Ti self-diffusion along the (11-21)[1-100] symmetric tilt grain boundary in hcp Ti / r²SCAN (remark: this method missed its lab check; not relaxed in its magnetic state) / E_f(Ti_i): 1.95 eV